DFT results

Ga2Al4N3Sb3 [P3m1], at 1 GPa by LDA -> mean density of states in a window of roughly ±0.4 eV centred on EF 0.289 states/eV per atom
Co3Ni2Si10 [C2/m], -1% [001] uniaxial strain by GGA-PBE -> mean density of states in a window of roughly ±0.4 eV centred on EF 0.228 states/eV per atom, E_strained − E_unstrained 1.086 meV per atom, tension-positive uniaxial stress -2.679 GPa
HfTi2N3 [C2/m], +3% biaxial strain in the (001) plane, other dimensions held by GGA-PBE -> mean density of states in a window of roughly ±0.4 eV centred on EF 0.431 states/eV per atom, E_strained − E_unstrained 33.15 meV per atom, mean biaxial stress (tension positive) 15.88 GPa
Al2Pt [I4/mcm] by LDA -> mean density of states in a window of roughly ±0.4 eV centred on EF 0.391 states/eV per atom
Ta4RuAl11 [C222] by GGA-PBE -> mean density of states in a window of roughly ±0.4 eV centred on EF 0.407 states/eV per atom
TiMo2AlCo8 [P3m1] by GGA-PBEsol -> mean density of states in a window of roughly ±0.4 eV centred on EF 1.418 states/eV per atom, degree of spin polarisation around EF -4.79 %, maximum atom-resolved spin moment 0.845 Bohr magnetons
W2C [Pbcn] by GGA-PBEsol -> mean density of states in a window of roughly ±0.4 eV centred on EF 0.474 states/eV per atom
InB3N4 [C2/m] by r2SCAN+rVV10 -> mean density of states in a window of roughly ±0.4 eV centred on EF 0.089 states/eV per atom
Ti2ReMoS8 [P3m1], [11-20], [1-100] shear strain component = +4.5% by PBE+D3(BJ) (remark: doubtful) -> mean density of states in a window of roughly ±0.4 eV centred on EF 0.336 states/eV per atom, degree of spin polarisation around EF 5.67 %
Mn2CoNi [Pmmm] by GGA-PBEsol -> mean density of states in a window of roughly ±0.4 eV centred on EF 1.271 states/eV per atom, maximum atom-resolved spin moment 2.141 Bohr magnetons
NbRuN2 [P-6] by GGA-PBE -> mean density of states in a window of roughly ±0.4 eV centred on EF 0.630 states/eV per atom
InWN2 [P63/mmc] by WC (remark: doubtful) -> mean density of states in a window of roughly ±0.4 eV centred on EF 0.417 states/eV per atom
HfTi3Si4 [Pmn21], -1.5% biaxial strain in the (001) plane by LDA (remark: doubtful: the average over energy may be far from the value at the Fermi level itself, and can even change the other way) -> mean density of states in a window of roughly ±0.4 eV centred on EF 0.352 states/eV per atom
AgMnF4 [P-43m] by GGA-PBEsol (remark: doubtful) -> mean density of states in a window of roughly ±0.4 eV centred on EF 0.552 states/eV per atom
W3SnS6Se2 [Pm], (001) in-plane biaxial strain of +3% by rev-vdW-DF2 -> mean density of states in a window of roughly ±0.4 eV centred on EF 0.186 states/eV per atom
VSnTe4 [P3m1], spin-restricted by PBE+D3(BJ) -> mean density of states in a window of roughly ±0.4 eV centred on EF 0.931 states/eV per atom, total energy referenced to the ferromagnetically initialised calculation 220.2 meV per V atom